Computed values

We ran r2SCAN on the Σ33 (441)[1-10] symmetric tilt grain boundary in bcc W and found that its shortest W-W distance is 2.47 Å. We ran PW6B95-D3(BJ)//ωB97X-D3(BJ) on the gas-phase ligand exchange Pt(MeCp)(CH3)3 + AlH3 → PtH(MeCp)(CH3)2 + AlH2(CH3) (remark: not checked against measurements; a run didn't converge) and found that its transition-state enthalpy at 298 K (relative to the separated reactants, singlet path, step 2 of 2) is -29.4 kJ/mol. When Mo migration by the vacancy mechanism in Nb in Im-3m (path: the lowest for long-range travel, on Nb's site, paired with a vacancy of Nb) is calculated with RPBE (remark: a rival form or path lies close; an unconfirmed saddle; the same calculation in PBEsol missed its lab check), the migration volume (positive if pressure raises the barrier) is 0.5 Å³, the slope of the migration barrier with tensile biaxial strain in the (110) plane (minimum over orientations) is -51 meV/%, the slope of the migration barrier with tensile biaxial strain in the (110) plane (maximum over orientations) is 46 meV/% and the slope of the migration barrier with tensile strain under uniaxial stress along [100] is -1 meV/%. We ran r2SCAN on a V_Si center in orthorhombic Rh2Si in Pnma and found that its relaxation volume (192-site supercell) is -6.2 Å³ and its distance from the vacant site to the nearest Rh atom is 2.28 Å. We ran r²SCAN+rVV10 on a Mo atom (in ClMoO2; bonded to 2 O and Cl, and to 2 O of the surface) of the adsorbed product of the step O-H* + MoO2Cl2 → O-MoO2Cl* + HCl on (OH + H)/Ge(100)-(2×1) (one pair per dimer, all OH on one side of the row) (0.78 nm⁻² coverage) (remark: the product may have lower forms) and found that its shortest bond length Mo-O is 1.69 Å, its longest bond length Mo-O is 1.70 Å, its bond length Mo-Cl is 2.30 Å, its shortest bond length Mo-O (to the surface) is 1.85 Å, its longest bond length Mo-O (to the surface) is 2.58 Å and its height above the adsorbate-free surface's top heavy atom is 0.7 Å. We ran ωB97M-V//ωB97X-D3(BJ) on gaseous NClBr⁺ (singlet, cation of: bromochloronitrogen) and found that its electronic energy of the triplet relative to the singlet is 0.42 eV. When the gas-phase dissociation ZrCl4(NMe3)⁺ (in loosely held pieces) → ZrCl4⁺ + NMe3 is calculated with ωB97M-V//ωB97X-D3(BJ) (remark: not checked against measurements), the dissociation energy at 0 K is 3.88 eV. We ran LDA on polar orthorhombic (Pca21) Hf0.5Zr0.5O2 with Sc on 12.5% of the cation sites and compensating vacancies on 3.12% of the O sites ((001)-oriented film at -2% biaxial strain, single Hf14Zr14Sc4O62 special quasirandom structure) (remark: not checked against measurements; the polar phase is strongly distorted) and found that its mean static permittivity (at fixed strain) is 29.1, its static permittivity normal to the film (at fixed strain) is 40.6, its mean optical permittivity is 5.27, its static permittivity along the long axis a (at fixed strain) is 20.8, its static permittivity along b (at fixed strain) is 25.8 and its static permittivity along the polar axis c (at fixed strain) is 40.6. We ran DD-PBE0 on oxygen interstitial defect in amorphous In-Ga-Zn oxide of metal composition In:Ga:Zn = 2:1:3 (at a site where it rests at charge 0 as a peroxide ion, with O bonded to In at 2.16 Å, In at 2.25 Å, In at 2.29 Å, and O bonded to Zn at 2.07 Å, Zn at 2.10 Å, Fermi level at the conduction band minimum, against ½O2) (remark: a learned potential made the glass; not checked against measurements, and a related check on crystals missed; a single hole may be bound too weakly; one site in one model; a lower form of another sort isn't counted) and found that its formation energy (charge -1) is 0.34 eV. When MoO2Cl2 adsorbed on a full inhibitor layer of acetic acid (bound by AcOH + OH* → C2H3O2* + H2O; 5.7 per nm²), less one molecule per cell, on wurtzite CoO(0001) with 5.7 bridging OH per nm² (a model of cobalt's native oxide) (1.40 nm² cell, gas at 10 Pa) is calculated with transition-state theory on optB88-vdW//r²SCAN+rVV10 (remark: not checked against measurements; this method nearly closes the oxide's gap; with estimated vibrations), the log10 of the equilibrium fractional coverage by the intact molecule, ignoring reactions (400 °C) is -0.1. We ran PW6B95-D3(BJ)//ωB97X-D3(BJ) on the gas-phase abstraction MoO2F2 + CH3 → MoO2F + CH3F (remark: the same calculation in ωB97M-V missed its lab check on transition metals' reaction enthalpies) and found that its reaction enthalpy at 298 K is 76.2 kJ/mol. When a N_O-N_O pair in monoclinic HfO2 in P2_1/c (charge +2, spin 1, on the O site with 3 Hf at a mean 2.08 Å and the O site with 3 Hf at a mean 2.08 Å, about C1 symmetry, nucleus: Hf with 6 O at 2.06 to 2.22 Å and 1 N at 2.26 Å, 2.26 Å from the atom with the most spin) is calculated with HSE06 (remark: the isotropic part lacks core polarization), the isotropic ¹⁷⁷Hf hyperfine coupling a is 31.1 MHz and the axial ¹⁷⁷Hf hyperfine coupling b (A∥ = a + 2b) is 3.63 MHz. We ran PBEsol on rock salt AlN with compensating vacancies on 4.17% of the cation sites and compensating vacancies on 4.17% of the N sites (Al46N46 periodic cell, no epitaxial constraint, relaxed lattice) (remark: the same calculation in r2SCAN+rVV10 missed its lab check) and found that its energy relative to the wurtzite phase is 157.2 meV per formula unit. We ran detailed balance with unit sticking on r²SCAN+rVV10//rev-vdW-DF2 on IrI3 adsorbed on Al/Ir-terminated IrAl(110) (remark: the same calculation in rev-vdW-DF2 missed its lab check on binding energies; some starts fell apart, so it may be short-lived) and found that its log10 of the desorption rate constant in s⁻¹ (200 °C) is -47.5, its log10 of the desorption rate constant in s⁻¹ (300 °C) is -36.0 and its log10 of the desorption rate constant in s⁻¹ (400 °C) is -27.9. We ran rev-vdW-DF2//r²SCAN+rVV10 on the etch step (*Ge)SiF3 + *Ge-F → *Ge + *Ge + SiF4(g) (SiF4 leaving, with a neighbour's F; once the site has reacted with 2 F2; Ge in place of two of the site's Si neighbours) on mono-F-terminated Si(100)-(2×1) (one F bonded to each dimer atom) (1.18 nm² slab cell) (remark: r2SCAN+rVV10 missed its lab check on barriers) and found that its activation barrier is 0.53 eV and its reverse barrier (from the adsorbed products) is 1.27 eV. We ran LAK on r²SCAN geometries on an O atom (bonded to 1 Ga and 2 Zn at 1.92 to 2.06 Å) in amorphous multicomponent oxide with In, Ga and Zn cations in a mole ratio of 1:3:2 (pristine structure from quench run 7) (remark: such values missed their lab check; a learned potential made the glass) and found that its quadrupole coupling C_Q of ¹⁷O is 3.39 MHz. We ran HSE06 on r²SCAN+rVV10 geometries on Y-doped layered hexagonal Al0.75Sc0.25N (4.17% of cation sites, layers held flat) (zero pressure, one Al34Sc12Y2N48 SQS) (remark: not checked against measurements) and found that its energy relative to the wurtzite phase is 125.7 meV per formula unit. We ran rev-vdW-DF2 on an ordered monolayer of the aminosilane C15H35NSi (O-H* + R-SiMe2(NMe2) → O-SiMe2R* + HNMe2, R = undecyl) on silanol-terminated alpha-quartz SiO2(0001) (9.7 OH nm⁻², all geminal) (coverage 1.95 molecules nm⁻², 2 per surface cell) (remark: this kind of calculation missed its lab check; such tilts were far too large) and found that its mean tilt of the tails from the surface normal is 66 degrees. We ran harmonic transition-state theory on optB88-vdW//rev-vdW-DF2 on Rh(CH2CHCH2)3* + O* → Rh(CH2CHCH2)2* + CH2CHCH2O* on Rh(111) (10.2 O/nm² precoverage) (slab cell with a surface area of 1.57 nm²) (remark: the same calculation in rev-vdW-DF2 missed its lab check on clean surfaces' barriers; only an estimate, as no saddle converged; may be too fast, as any rise to the separated fragments isn't counted) and found that its log10 of the forward rate constant in s⁻¹ (200 °C, per site at unit coverages) is 3.4, its log10 of the forward rate constant in s⁻¹ (300 °C, per site at unit coverages) is 5.1 and its log10 of the forward rate constant in s⁻¹ (400 °C, per site at unit coverages) is 6.4. When the aqueous oxidation of the Si-P bond of SiH2(OH)-PH2 (a cluster model of phosphorus-doped silicon) by H2O2 (microsolvated by 3 additional H2O, etchant at 1 M, multistep oxidative route, not the lowest identified) is calculated with DLPNO-CCSD(T)/CBS//B3LYP-D4 plus ωB97M-V/SMD solvation (remark: this method missed its lab check), the Gibbs energy barrier at 25 °C (largest rise from the reactants or any minimum reached first) is 109.4 kJ/mol. We ran LAK on r²SCAN geometries on an H atom (neighbours In at 1.91 Å (which has 3 O), Zn at 1.99 Å (4 O), Zn at 2.07 Å (4 O); nearest O at 2.47 and 2.48 Å) at an O vacancy holding one H (charge 0; as H on metal; the missing O was bonded to 3 In; nearest metals In at 2.0 Å, In at 2.0 Å, In at 2.7 Å, In at 3.4 Å and In at 3.5 Å) in a-In-Zn-O (cation ratio In:Zn = 2:1) (remark: a learned potential made the glass; it may ionize in a larger cell; this form is never the stable one in HSE06) and found that its net s spin on the atom (in its PAW sphere) is 0.011 electrons. When gaseous Si(NCO)2⁺ (doublet, cation of: bis(isocyanato)silicon) is calculated with ωB97X-D3(BJ), the zero-point energy is 0.775 eV, the lowest harmonic wavenumber is 56 cm-1 and the highest harmonic wavenumber is 2426 cm-1. When gaseous Rh(O)H2 (name: dihydridooxorhodium) is calculated with ωB97X-D3(BJ), the Rh-O distance is 1.684 Å, the Rh-H distance (center to ligand) is 1.537 Å, the H-Rh-H angle is 91 degrees and the H-Rh-O angle is 109 degrees. When an O atom (bonded to 3 Ga; 3.05 Å from the defect) at interstitial H (charge -1; as H on metal; nearest metals Ga at 1.5 Å, Ga at 2.9 Å, Ga at 2.9 Å, Ga at 3.0 Å and Ga at 3.3 Å) in amorphous Ga2O3 is calculated with r2SCAN (remark: such values missed their lab check; a learned potential made the glass; usually not the lowest form at this charge), the quadrupole coupling C_Q of ¹⁷O is 5.96 MHz and the field-gradient asymmetry η is 0.39.